Simulation summary

When Y5Ir3 (space group P63/mcm) is calculated with r2SCAN meta-GGA, the avg. Bader vol. (Y) is 16.8 Å^3 and the avg. Bader vol. (Ir) is 34.4 Å^3.

When Y8P4Se3S (space group R-3m) is calculated with r2SCAN meta-GGA, the avg. Bader vol. (Y) is 15.4 Å^3, the avg. Bader vol. (P) is 30.4 Å^3, the avg. Bader vol. (Se) is 31.9 Å^3 and the avg. Bader vol. (S) is 29.4 Å^3.

We ran r2SCAN+rVV10 on PdZrTe₂ (space group P2₁/c) and found that its avg. Bader vol. (Pd) is 19.6 Å^3, its avg. Bader vol. (Zr) is 14.6 Å^3 and its avg. Bader vol. (Te) is 36.9 Å^3.

We ran r2SCAN meta-GGA on Mn₂Co₅Ga₃ (space group R3̄m) and found that its avg. Bader vol. (Mn) is 10.4 Å^3, its avg. Bader vol. (Co) is 12.1 Å^3 and its avg. Bader vol. (Ga) is 11.6 Å^3.

When PtAu2Zn6 (space group Fmmm) is calculated with r2SCAN meta-GGA, the avg. Bader vol. (Pt) is 20.4 Å^3, the avg. Bader vol. (Au) is 20.1 Å^3 and the avg. Bader vol. (Zn) is 12.1 Å^3.

When LaTaON2 (space group P21/c) is calculated with r2SCAN meta-GGA, the avg. Bader vol. (La) is 18.0 Å^3, the avg. Bader vol. (Ta) is 9.4 Å^3, the avg. Bader vol. (O) is 11.7 Å^3 and the avg. Bader vol. (N) is 13.4 Å^3.

We ran r2SCAN+rVV10 on Fr₃GeS₃ (space group C2/m) and found that its avg. Bader vol. (Fr) is 42.8 Å^3, its avg. Bader vol. (Ge) is 15.5 Å^3 and its avg. Bader vol. (S) is 36.0 Å^3.

When VMo2Si (space group Ama2) is calculated with r2SCAN meta-GGA, the avg. Bader vol. (V) is 10.1 Å^3, the avg. Bader vol. (Mo) is 15.2 Å^3 and the avg. Bader vol. (Si) is 15.2 Å^3.

We ran r2SCAN meta-GGA on Ni₅S₄ (space group I4̄2m) and found that its avg. Bader vol. (Ni) is 11.2 Å^3 and its avg. Bader vol. (S) is 18.5 Å^3.

We ran r2SCAN+rVV10 on CsTl₃Te₂ (space group Immm) and found that its avg. Bader vol. (Cs) is 38.9 Å^3, its avg. Bader vol. (Tl) is 34.7 Å^3 and its avg. Bader vol. (Te) is 46.2 Å^3.

When MoSeS (space group P6̄m2) is calculated with r2SCAN+rVV10, the avg. Bader vol. (Mo) is 13.1 Å^3, the avg. Bader vol. (Se) is 23.3 Å^3 and the avg. Bader vol. (S) is 21.6 Å^3.

We ran r2SCAN meta-GGA on MgIr₂Si (space group Fm3̄m) and found that its avg. Bader vol. (Mg) is 4.3 Å^3, its avg. Bader vol. (Ir) is 19.7 Å^3 and its avg. Bader vol. (Si) is 9.7 Å^3.